Calculated properties

Within r2SCAN meta-GGA, rhombohedral YMg2Au4Ga in R-3m, no. 166 is found to have a bare conduction-electron plasma energy Ep of 5.51 eV, a lowest plasmon energy of 11.78 eV, a Q_LSP (−ε′/ε″) at 633 nm of 0.49, a solar absorptance αs (opaque) of 29 %, a daylight transmittance of a 10 nm film of 20 % and a hyperbolic window width of 0.00 eV.